Computed values

Within r2SCAN+rVV10, an m-ZrO2 (-111) slab in vacuum (P21/c, 6 cation layers) (p(2×1), clean surfaces, 2 substitutional La at Zr sites with 1 O vacancy per 89 Å² cell, dopants in the surface cation layer) (remark: this method missed its lab check) is found to have a segregation energy, E(La at site) − E(La at slab centre) of -1.705 eV per La.